- Re at the Σ11 (113)[1-10] symmetric tilt grain boundary in fcc Cu, substituting for Cu 1.2 Å from the boundary plane, one solute atom per 0.85 nm²: r2SCAN (remark: this method missed its lab check) solute segregation energy, referenced to a substitutional site in bulk Cu (negative values favour segregation) 0.07 eV
- Re segregant at the Ta-terminated Cu(111)/WC-type TaN(0001) coincidence interface, solute coverage 1 atom per 0.66 nm², 4:3 coincidence cell, 30° rotation, TaN strained -0.6% and -0.6%: RPBE (remark: not checked against measurements; an idealized interface, with no sites tried inside the TaN) E_seg,min (from a bulk Cu substitutional site, negative if bound) -1.34 eV
- V at the coincidence interface of Cu(111) with N-terminated TiN(111), one solute atom per 0.66 nm², matched at 4:3 surface cells, rotated by 30°, TiN strained by -2.4% and -2.4%: RPBE (remark: not checked against measurements; an idealized interface, with no sites tried inside the TiN; the two sides sheared, so it depends on the coverage) E_seg,min (from a bulk Cu substitutional site, negative if bound) -2.31 eV
- Mo impurity at the coincidence-matched Cu(111)/Ta(110) (bcc) heterointerface, most open Cu site, substitutional, solute density 1 per 0.78 nm², matching ratio 14:10 surface cells, θ = 10.2°, Ta strain of 3.1% and -2.7%: r2SCAN (remark: not checked against measurements; an idealized interface, with no sites tried inside the Ta) solute segregation energy, referenced to a substitutional site in bulk Cu (negative values favour segregation) -1.17 eV
- Cr at the coincidence interface of Cu(111) with cubic (3C) SiC(111) terminated by Si, solute coverage 1 atom per 0.72 nm², 13:9 coincidence cell, 13.9° rotation, SiC strained -1.4% and -1.4%: r2SCAN (remark: not checked against measurements; an idealized interface, with no sites tried inside the SiC) E_seg,min (from a bulk Cu substitutional site, negative if bound) -0.51 eV